At the r²SCAN level, InNi3As in Pbcm shows a C_abs/V of a small sphere in water (400–700 nm) of 19 μm²/μm³ and a C_abs/V of a small sphere in water (700–1350 nm) of 5.4 μm²/μm³. According to r²SCAN, Ca2Ni2In in Immm has a ρλ along the worst axis of 18.9 ×10⁻¹⁶ Ω m². At the r2SCAN+U level, V2Co2MgO8 in C2/m shows an energy above the convex hull of 19 meV atom⁻¹ and a density of 4.32 g/cm^3. According to r²SCAN, LiTaIrGa in F-43m has an E_f of -0.66 eV atom⁻¹. According to r²SCAN, TiPt9Ga2 in P4/mmm has an atomic volume of 15.0 Å³/atom. According to r2SCAN+rVV10, PdY4Te2Se in P2/m (remark: metallic, and in good metals electrons carry most of the heat) has a Pugh's ratio B/G of 1.97, a compressional wave velocity of 4.26 km/s, a transverse elastic wave velocity vt of 2.34 km/s, a mean sound speed of 2.61 km/s, a θ_Debye of 260 K and a lower limit of lattice thermal conductivity of 0.56 W m-1 K-1. At the r²SCAN level, CuLaSrSbO6 in Pc shows a theoretical Eg (direct) of 1.41 eV and a theoretical band-gap energy (incl. SOC) of 1.27 eV. At the r²SCAN level, NbTiSc in P4/nmm shows a N_3d(EF) of Sc in states/(eV·Sc atom) of 0.62, a N_3d(EF) of Ti in states/(eV·Ti atom) of 0.94 and a N_4d(EF) of Nb in states/(eV·Nb atom) of 0.64. According to r²SCAN, CaMn4Se8 in R-3m has an on-site magnetic moment m_Ca of 0.05 μB. According to r2SCAN+U+rVV10, CrK5Cl8 in Cmmm has a density of states effective mass for electrons of 8.0 m_e, a Nc at 300 K of 5.6e+20 cm⁻³, a spacing of the two lowest conduction bands in the spin channel of the CBM of 0.06 eV, a separation between the spin-up and spin-down conduction band minima of 1.43 eV, a mh of 18 m_e and a density of states effective mass of holes of 9.7 m_e. According to r²SCAN, Sr4Ge3Si in Pmm2 has a DOS at the Fermi level of 0.26 per eV per atom. According to r²SCAN, Pd2LaF8 in C2/m has a first-neighbor distance r(Pd–F) of 1.94 Å and a first-neighbor distance r(La–F) of 2.40 Å. According to r²SCAN, Ga4Hf2Y in I4/mmm has a Re εr at 633 nm wavelength of 4.3 and an imaginary relative permittivity (2nk) at 633 nm of 13. At the r2SCAN+rVV10 level, the 119Sn Mössbauer spectrum of Ag2HgSnSe2S2 in Fmm2 shows a Sn IS vs. CaSnO3 or SnO2 of 1.58 mm/s, a nuclear quadrupole splitting of Sn of -0.02 mm/s, a Vzz(Sn) of 0.20 ×10²¹ V/m² and a (Vxx − Vyy)/Vzz at the Sn site of 0.48. At the r²SCAN level, Co2NbMg in Fm-3m shows a N_4d(EF) of Nb in states/(eV·Nb atom) of 0.47 and a N_3d(EF) of Co in states/(eV·Co atom) of 0.27. According to r²SCAN, Co3Fe5 in C2/m has a N_3d(EF) of Fe in states/(eV·Fe atom) of 0.29 and a N_3d(EF) of Co in states/(eV·Co atom) of 0.23.